crystal & symmetry & theory & result \\
\hline
MgZn$_{2}$TeO$_{6}$ & #15 & DFT-r2SCAN & C44 50.3 GPa; C55 36.7 GPa; C66 46.8 GPa; C15 40.4 GPa; C25 10.5 GPa; C35 9.0 GPa \\
PdRuO$_{4}$ & #14 & DFT-r2SCAN & C44 142 GPa; C55 108 GPa; C66 177 GPa; C15 53.0 GPa; C25 -8.7 GPa; C35 62.8 GPa \\
ScPd$_{2}$In$_{3}$ & #26 & DFT-r2SCAN & C44 30.5 GPa; C55 51.1 GPa; C66 39.9 GPa \\
Ag$_{2}$InSnS$_{4}$ & #31 & r²SCAN+rVV10 & C11 97.9 GPa; C12 53.0 GPa; C13 50.0 GPa; C22 57.8 GPa; C23 32.1 GPa; C33 73.3 GPa \\
BaAg$_{2}$CuV$_{2}$O$_{8}$ & #2 & DFT-r2SCAN & C44 14.2 GPa; C55 36.5 GPa; C66 27.9 GPa; C14 6.1 GPa; C15 4.2 GPa; C16 -2.8 GPa \\
K2PrCl5 & Pnma & r²SCAN+rVV10 & C44 18.9 GPa; C55 10.1 GPa; C66 15.8 GPa \\
UGe2 & Cmmm & DFT-r2SCAN & C11 171 GPa; C12 54.8 GPa; C13 59.4 GPa; C22 94.0 GPa; C23 57.1 GPa; C33 153 GPa \\
Zr$_{2}$Fe$_{2}$Ge$_{2}$C & #12 & DFT-r2SCAN & C11 291 GPa; C12 113 GPa; C13 68.2 GPa; C22 250 GPa; C23 133 GPa; C33 236 GPa \\